Simulation summary

1. heavily lead-doped GaN (P63mc, 6.25% of the gallium replaced, 2.7×10²¹ dopant atoms/cm³), periodic dopants in the neutral charge state, lattice vectors of the r2SCAN-relaxed undoped host, spin-orbit effects omitted: HSE06 on r²SCAN geometries (remark: not checked against measurements; its carriers are neither clearly free nor bound) computed mean energy of the majority-spin impurity band in the gap (above the valence band edge) 2.61 eV, computed bottom of the majority-spin impurity band in the gap (above the valence band edge) 1.65 eV, computed top of the majority-spin impurity band in the gap (above the valence band edge) 2.98 eV, filling of the majority-spin impurity band in the gap 91 %, share on Pb of the majority-spin impurity band in the gap 34 %, share on Pb's neighbors of the majority-spin impurity band in the gap 53 %
2. Zn$_{2}$SnO$_{4}$ (P$_{4122}$) with Mo at 1.5×10²¹ cm⁻³ on 6.25% of Zn sites, periodic neutral impurity centers, 6 O in the first coordination shell, pristine r2SCAN lattice vectors, non-SOC calculation: HSE06 on r²SCAN geometries (remark: not checked against measurements) computed mean energy of the majority-spin impurity band in the gap (above the valence band edge) 2.02 eV, computed bottom of the majority-spin impurity band in the gap (above the valence band edge) 1.85 eV, computed top of the majority-spin impurity band in the gap (above the valence band edge) 2.14 eV, filling of the majority-spin impurity band in the gap 100 %, share on Mo of the majority-spin impurity band in the gap 78 %, share on Mo's neighbors of the majority-spin impurity band in the gap 14 %
3. Ce-doped α-Ga$_{2}$O$_{3}$ (R-3c) with 3.12% of the Ga sites substituted (1.3×10²¹ cm⁻³), periodic dopants in the neutral charge state, lattice vectors of the r2SCAN-relaxed undoped host, spin-orbit effects omitted: TASK on r²SCAN geometries (remark: not checked against measurements; dopant states pin the Fermi level, so the carrier count is an estimate) computed mean energy of the majority-spin impurity band in the gap (above the valence band edge) 0.25 eV, computed bottom of the majority-spin impurity band in the gap (above the valence band edge) 0.09 eV, computed top of the majority-spin impurity band in the gap (above the valence band edge) 0.34 eV, filling of the majority-spin impurity band in the gap 100 %, share on Ce of the majority-spin impurity band in the gap 7 %, share on Ce's neighbors of the majority-spin impurity band in the gap 46 %
4. 3C-SiC crystal (F-43m) with 3.0×10²¹ cadmium atoms per cubic centimeter incorporated on 6.25% of its silicon sites, periodic dopants in the neutral charge state, lattice vectors of the r2SCAN-relaxed undoped host, spin-orbit effects omitted: TASK on r²SCAN geometries (remark: not checked against measurements; its carriers are neither clearly free nor bound; the valence band edge is ill-defined) computed mean energy of the majority-spin impurity band in the gap (above the valence band edge) 0.12 eV, computed bottom of the majority-spin impurity band in the gap (above the valence band edge) -0.09 eV, computed top of the majority-spin impurity band in the gap (above the valence band edge) 0.29 eV, filling of the majority-spin impurity band in the gap 100 %, share on Cd of the majority-spin impurity band in the gap 15 %, share on Cd's neighbors of the majority-spin impurity band in the gap 38 %
5. ZnO (P63mc) with V on 6.25% of the Zn sites (2.6×10²¹ cm⁻³), periodic array of neutral dopants, at the undoped r2SCAN lattice, no spin-orbit coupling: HSE06 on r²SCAN geometries (remark: not checked against measurements) computed mean energy of the majority-spin impurity band in the gap (above the valence band edge) 0.85 eV, computed bottom of the majority-spin impurity band in the gap (above the valence band edge) 0.79 eV, computed top of the majority-spin impurity band in the gap (above the valence band edge) 0.92 eV, filling of the majority-spin impurity band in the gap 100 %, share on V of the majority-spin impurity band in the gap 75 %, share on V's neighbors of the majority-spin impurity band in the gap 16 %
6. InGaZnO4 (R3m) with Nb on 6.25% of the In sites (7.7×10²⁰ cm⁻³), crystal with Ga and Zn in separate layers, periodic array of neutral dopants, at the undoped r2SCAN lattice, site symmetry 3m, no spin-orbit coupling: TASK on r²SCAN geometries (remark: not checked against measurements; another form is close in energy, and other methods may prefer it; dopant states pin the Fermi level, so the carrier count is an estimate) computed mean energy of the majority-spin impurity band in the gap (above the valence band edge) 2.60 eV, computed bottom of the majority-spin impurity band in the gap (above the valence band edge) 2.52 eV, computed top of the majority-spin impurity band in the gap (above the valence band edge) 2.61 eV, filling of the majority-spin impurity band in the gap 100 %, share on Nb of the majority-spin impurity band in the gap 77 %, share on Nb's neighbors of the majority-spin impurity band in the gap 9 %
7. Al-site-doped AlSb (F-43m) with 5.4×10²⁰ Sn atoms per cm³ (3.12% of that sublattice), without spin-orbit coupling, r2SCAN+rVV10 cell size and shape kept as before doping, periodically spaced neutral dopants: TASK on r²SCAN geometries (remark: not checked against measurements) computed mean energy of the majority-spin impurity band in the gap (above the valence band edge) 1.63 eV, computed bottom of the majority-spin impurity band in the gap (above the valence band edge) 1.29 eV, computed top of the majority-spin impurity band in the gap (above the valence band edge) 1.73 eV, filling of the majority-spin impurity band in the gap 92 %, share on Sn of the majority-spin impurity band in the gap 21 %, share on Sn's neighbors of the majority-spin impurity band in the gap 54 %
8. heavily thallium-doped ZnO (P63mc, 2.78% of the zinc replaced, 1.2×10²¹ dopant atoms/cm³), periodic dopants in the neutral charge state, lattice vectors of the r2SCAN-relaxed undoped host, spin-orbit effects omitted: TASK on r²SCAN geometries (remark: not checked against measurements; its carriers are neither clearly free nor bound) computed mean energy of the majority-spin impurity band in the gap (above the valence band edge) 1.63 eV, computed bottom of the majority-spin impurity band in the gap (above the valence band edge) 1.21 eV, computed top of the majority-spin impurity band in the gap (above the valence band edge) 1.72 eV, filling of the majority-spin impurity band in the gap 97 %, share on Tl of the majority-spin impurity band in the gap 34 %, share on Tl's neighbors of the majority-spin impurity band in the gap 45 %